Calculated properties

compound	symmetry	system	method	remark	result
cubic molybdenum	Im3̄m	Ce_Mo center, site fraction 1/32	rev-vdW-DF2	doubtful	N(E) within ~0.4 eV of E_F 0.690 states/eV per atom
tetragonal Rb₂NaZrOF₅	I4mm	-	GAM	doubtful	conduction-band effective mass 6.69 mₑ
MgRuIrSn	F-43m	neutral Ru-on-Mg antisite, 32-atom cell	MS1	doubtful: the average over energy may be far from the value at the Fermi level itself, and can even change the other way	N(E) within ~0.4 eV of E_F 0.456 states/eV per atom
tetragonal YZr₄Ru₅	P4/mmm	(110) facet, 4.6 Å thick film	r2SCAN+SOC	-	vacuum work function 3.95 eV
ordered W₀.₄Mo₀.₆S₁.₈Se₀.₂	-	Se_S× center (site 1 of 9) in a sheet, 30 atoms/cell	GGA-PBEsol	doubtful	electron affinity (EA) 3.83 eV
titania-II	-	Ge_Ti center, site fraction 1/8	HSE06 hybrid DFT	doubtful: it includes the strain energy of another functional's geometry	substitutional energy 4.79 eV
tetragonal indium(III) phosphate	I4₁/amd	Sn_In center, site fraction 1/6	r2SCAN meta-GGA	-	substitutional energy 2.14 eV
monoclinic Sc₃SiTe₂	C2/m	Sn_Si center, site fraction 1/6	WC	-	N(E) within ~0.4 eV of E_F 0.424 states/eV per atom
tetragonal BeGeAs₂	I4̄2d	(110) facet, 7.6 Å thick film	r2SCAN meta-GGA	-	computed energy band gap 0.59 eV
tetragonal Ti₅InBi₂	I4/mcm	(100) facet, 10.6 Å thick film	HSE06 hybrid DFT	-	vacuum work function 4.15 eV
tetragonal Nb₃In	P4/mmm	Nb_In× center, 32-atom supercell, Nb-rich conditions	HSE06 hybrid DFT	doubtful: it includes the strain energy of another functional's geometry	E_form 0.27 eV
tetragonal Mg₂Au₉Zn	P4/mmm	-	r2SCAN meta-GGA	doubtful	N(E) within ~0.4 eV of E_F 0.267 states/eV per atom
tetragonal ScZrRuGa	P4mm	Ti_Sc center, site fraction 1/8	GGA-PBEsol	-	N(E) within ~0.4 eV of E_F 0.457 states/eV per atom
tetragonal MnCo₂Al₃	P4/mmm	-	DFT-LDA	-	N(E) within ~0.2 eV of E_F 0.530 states/eV per atom; near-E_F spin polarization -21.27 %; maximum spin magnetic moment on a single atom 1.948 μB
hexagonal Ba₂Cu₆P₃	P6̄2m	(101̄0) facet, 13.3 Å thick film	HSE06 hybrid DFT	doubtful: it includes the strain energy of another functional's geometry	E_surf 0.55 J/m²
rhombohedral TiNbC	R3m	(112̄0) facet, 4.6 Å thick film	GGA-PBEsol	doubtful: the k-mesh, or the interpolation on it, may be too coarse	N(E) within ~0.2 eV of E_F 1.154 states/eV per atom